Calculated properties

NaAlSnTeSe3 [P1] by HSE06 (remark: doubtful: it includes the strain energy of another functional's geometry) → E_mix (ref. NaAlSnSe₄ and NaAlSnTe₄, both I-4) 1.701 meV per atom